Simulation summary

- Zr4Cu3Ni5Sn4 (P-43m), on the lattice of Zr4Ni5Ag3Sn4: r²SCAN electronic DOS in a window of about ±0.4 eV centered on the Fermi energy 0.356 states/eV per atom
- TaSe5 (No. 63), at 4.5 GPa: r²SCAN-L electronic DOS in a window of about ±0.4 eV centered on the Fermi energy 0.340 states/eV per atom